First-principles data

With PBEsol+DMFT, we obtain for PdIrLa (space group Imma) a largest persistent d-electron local moment in the paramagnet of 0.019 μ_B, a largest instantaneous d-shell magnetic moment of 0.783 μ_B and a QP mass enhancement of 1.011.
Calculations on CrV2Si6 (space group C222) with PBEsol+DMFT yield a largest persistent d-electron local moment in the paramagnet of 0.281 μ_B, a largest instantaneous d-shell magnetic moment of 1.884 μ_B and a QP mass enhancement of 1.237.
Calculations on SnCr2NiO6 (space group R3) (+1.5% biaxial strain parallel to (11-20)) with PBEsol+DMFT yield a largest persistent d-electron local moment in the paramagnet of 2.939 μ_B and a largest instantaneous d-shell magnetic moment of 3.072 μ_B.
Calculations on WCo2Ni (space group P4/mmm) with PBEsol+DMFT yield a largest persistent d-electron local moment in the paramagnet of 0.080 μ_B, a largest instantaneous d-shell magnetic moment of 1.447 μ_B and a QP mass enhancement of 1.248.
Calculations on FeLaMg2Ba (space group P4/mmm) (biaxially strained by +2% in the (001) plane, cell otherwise fixed) with PBEsol+DMFT yield a largest persistent d-electron local moment in the paramagnet of 0.591 μ_B, a largest instantaneous d-shell magnetic moment of 1.795 μ_B and a QP mass enhancement of 1.336.
Calculations on TiAuAg (space group I4mm) with PBEsol+DMFT yield a largest persistent d-electron local moment in the paramagnet of 0.497 μ_B, a largest instantaneous d-shell magnetic moment of 1.726 μ_B and a QP mass enhancement of 1.589.
With PBEsol+DMFT, we obtain for HfTiSi (space group P4/nmm) a largest persistent d-electron local moment in the paramagnet of 0.182 μ_B, a largest instantaneous d-shell magnetic moment of 1.633 μ_B and a QP mass enhancement of 1.129.
Calculations on Al2Ti5V (space group R-3m) with PBEsol+DMFT yield a largest persistent d-electron local moment in the paramagnet of 1.008 μ_B and a largest instantaneous d-shell magnetic moment of 2.045 μ_B.
With PBEsol+DMFT, we obtain for AgTi2 (space group Cmcm) a largest persistent d-electron local moment in the paramagnet of 0.438 μ_B, a largest instantaneous d-shell magnetic moment of 1.730 μ_B and a QP mass enhancement of 1.397.
With PBEsol+DMFT, we obtain for Ga2AuRh4Fe (space group P4/mmm) (-3% biaxial strain parallel to (001)) a largest persistent d-electron local moment in the paramagnet of 2.767 μ_B and a largest instantaneous d-shell magnetic moment of 2.957 μ_B.
With PBEsol+DMFT, we obtain for MnFe6Ge6 (space group P6/mmm) a largest persistent d-electron local moment in the paramagnet of 3.650 μ_B and a largest instantaneous d-shell magnetic moment of 3.774 μ_B.
With PBEsol+DMFT, we obtain for InPt6Co (space group P4/mmm) (-1% biaxial strain parallel to (001)) (remark: not the ground state) a largest persistent d-electron local moment in the paramagnet of 1.656 μ_B, a largest instantaneous d-shell magnetic moment of 1.917 μ_B and a QP mass enhancement of 2.323.
With PBEsol+DMFT, we obtain for ScNb3C2P2 (space group P3m1) (+1% uniaxial strain along [1-100], other dimensions held) a largest persistent d-electron local moment in the paramagnet of 0.031 μ_B, a largest instantaneous d-shell magnetic moment of 1.685 μ_B and a QP mass enhancement of 1.065.
Calculations on AlCo3S4 (space group I-42m) with PBEsol+DMFT yield a largest persistent d-electron local moment in the paramagnet of 2.015 μ_B and a largest instantaneous d-shell magnetic moment of 2.167 μ_B.
Calculations on Ni3PtFe2 (space group P4/mmm) with PBEsol+DMFT yield a largest persistent d-electron local moment in the paramagnet of 2.339 μ_B and a largest instantaneous d-shell magnetic moment of 2.652 μ_B.
With PBEsol+DMFT, we obtain for Ga2PdPtSc2 (space group P-6m2) (at the lattice parameters of Ti2PtPdGa2) a largest persistent d-electron local moment in the paramagnet of 0.000 μ_B, a largest instantaneous d-shell magnetic moment of 0.779 μ_B and a QP mass enhancement of 1.003.